{"formula": "CuBa2O2Se", "sg": "P4/mmm, #123", "case": "neutral native Ba interstitial, 24-atom cell, from the pure elements", "xc": "PET-OMat-S (machine-learned potential)", "formation energy E_f [eV]": 1.33}
{"formula": "GeSi3O8", "sg": "Cmmm", "case": "neutral Li interstitial, 24-atom cell, from the pure elements", "xc": "DFT-PBEsol", "formation energy E_f [eV]": 2.47}